MgGa2GeN4 in Pmm2, No. 25 by DFT-PBEsol -> strong optical absorption onset E_onset at 10 μm⁻¹ 3.425 eV, R at 589 nm 19.78 %, refractive index at a wavelength of 589 nm 2.592, extinction coefficient at 589 nm 0.152, refractive index at a wavelength of 193 nm 2.581, extinction coefficient at 193 nm 1.488
Sn2O3 in R-3, No. 148 by r2SCANh -> strong optical absorption onset E_onset at 10 μm⁻¹ 3.759 eV, R at 589 nm 13.40 %, refractive index at a wavelength of 589 nm 2.155, extinction coefficient at 589 nm 0.000, refractive index at a wavelength of 193 nm 1.751, extinction coefficient at 193 nm 0.817